crystal	space group	system	theory	remark	result	measured
HfZrO2Se2	Pmm2	at 10 GPa	HSE06@PBE	-	calculated minimum direct band gap 1.807 eV	-
Rb2HfClBr5	I4mm	-	rev-vdW-DF2	-	calculated minimum direct band gap 3.050 eV	-
TeOI2	P21/c	at 1 GPa	HSE06+D3(BJ)	-	calculated minimum direct band gap 1.312 eV; hole effective mass (harmonic mean over directions) 0.676 m₀	-
Ga8P7Sb	I-42m	-0.8% biaxial strain in the (001) plane	HSE06 hybrid DFT	-	calculated minimum direct band gap 1.939 eV	-
CH7B3O	P-1	-	DD-r²SCANH	-	calculated minimum direct band gap 8.111 eV	-
ordered PbS0.5Te0.5	Pmc21	-	PBE0-1/3	-	calculated minimum direct band gap 1.177 eV	-
SeOI2	P21/m	on the lattice of SOI2	HSEsol	-	calculated minimum direct band gap 1.784 eV	-
pyrochlore In2Si2O7	-	+1% biaxial strain in the (001) plane	revM06	-	calculated minimum direct band gap 6.255 eV	-
ordered AlP0.5As0.5	R-3m	-	HSE06 hybrid DFT	-	calculated minimum direct band gap 1.254 eV	-
H2TeAsF5	P21	-	HSE06+D3(BJ)	doubtful: the cells may differ in a second way, such as a distortion that only some of them made, so their differences needn't come from the stated change	calculated minimum direct band gap 4.203 eV	-
ordered InTe0.5Se0.5	-	2D slab	HSEsol	-	calculated minimum direct band gap 1.887 eV	-
C20H12I2N4O4	Cc	-	r²SCAN+D3(BJ)	-	calculated minimum direct band gap 1.305 eV	-
ordered Sn0.5Ge0.5	P21	-	HSE06 hybrid DFT	-	calculated minimum direct band gap 0.534 eV	-
NaCoC4O4	I-4m2	-	HSE06 hybrid DFT	-	calculated minimum direct band gap 4.962 eV	-
C6H16O14	P-1	-	HSE06+D3(BJ)	-	calculated minimum direct band gap 7.017 eV; hole effective mass (harmonic mean over directions) 1.701 m₀	-
CaNiCl6	R-3	-	r²SCAN+rVV10	-	calculated minimum direct band gap 0.950 eV	-
HfSnPt2S8	P2/m	-1% biaxial strain in the (001) plane	HSE06 hybrid DFT	-	calculated minimum direct band gap 1.623 eV	-
spinel CdIn2O4	-	at 8 GPa	DD-r²SCANH	-	calculated minimum direct band gap 3.524 eV	-
Li3AsSe4	P-43m	-	r2SCAN meta-GGA	-	calculated minimum direct band gap 0.511 eV	-
C18H8N4O2	C2/m	at 1 GPa	r2SCAN meta-GGA	-	calculated minimum direct band gap 1.689 eV	-
PbSb2O6	P-31m	at 7.5 GPa	r2SCAN meta-GGA	-	calculated minimum direct band gap 2.808 eV	-
CsGeTaS5	P-1	+3.6% biaxial strain in the (001) plane	SOGGA11	-	calculated minimum direct band gap 1.422 eV	-
ordered Ga0.25Al0.75P	Pmm2	-	DD-RSH-CAM	-	calculated minimum direct band gap 2.323 eV	-
Mg6TiO8	Fm-3m	+1% uniaxial strain along [001]	CAM-B3LYP	-	calculated minimum direct band gap 8.816 eV; E(ε) − E(0) 0.614 meV per atom; σ (uniaxial, tension positive) 1.960 GPa	-
CClF3	Cmc21	at 1.5 GPa	HSE06+D3	-	calculated minimum direct band gap 8.784 eV	-
SnS2	P21/c	-	r²SCAN+rVV10	-	calculated minimum direct band gap 2.373 eV	SnS2 (CdI2 type, P-3m1): smallest direct gap = 2.88 eV (single crystal, forbidden direct transitions, optical absorption)
BaP2O6	C2/c	on the lattice of BaAs2O6	GGA-PBEsol	-	calculated minimum direct band gap 4.443 eV	-
CsRb2Ag3As2	R-3m	-4.5% biaxial strain in the (0001) plane, other dimensions held	HSE06 hybrid DFT	-	calculated minimum direct band gap 1.751 eV; hole effective mass (harmonic mean over directions) 0.591 m₀; E(ε) − E(0) 21.07 meV per atom; mean in-plane stress σ∥ (positive = tensile) -2.637 GPa	-
Pb2Cd4Se3Te3	Cm	-	GGA-PBEsol	-	calculated minimum direct band gap 0.932 eV	-
Ta2SnO6	C2/m	-2.4% biaxial strain in the (001) plane, other dimensions held	r2SCAN meta-GGA	-	calculated minimum direct band gap 2.643 eV	-
PPbF7	P-1	-	r²SCAN+rVV10	-	calculated minimum direct band gap 6.242 eV	-
C4H12Cl6O4Ta2	P-1	-	HSE06+D3	-	calculated minimum direct band gap 4.644 eV	-